DD-PBE0 on r2SCAN+rVV10 geometries run on perovskite GdScO3, (110) film at 0% biaxial strain, space group P-1 (remark: not checked against measurements; 4f levels left out) finished: theoretical band gap = 6.5 eV
transition-state theory on r2SCAN+rVV10 run on Ga adatom on Ir(100) (remark: this method missed its lab check on barriers) finished: rate per path of hopping in the easiest direction (25 °C) = 0.0031 s⁻¹, rate per path of hopping in the easiest direction (100 °C) = 3.7 s⁻¹, rate per path of hopping in the easiest direction (250 °C) = 12000 s⁻¹, rate per path of hopping in the easiest direction (400 °C) = 1.1e+06 s⁻¹